HSE06+rVV10 on r2SCAN+rVV10 geometries run on single Re adatom on free-standing pristine graphene (remark: not checked against measurements; assumes that the spin changes freely) finished: ΔE‡ for passage through the sheet, relative to the landing site = 6.29 eV
r2SCAN+rVV10 run on Y single atom on pristine 1H-phase MoSe₂ monolayer, free-standing (remark: not checked against measurements; assumes that the spin changes freely) finished: ΔE‡ for passage through the sheet, relative to the landing site = 1.80 eV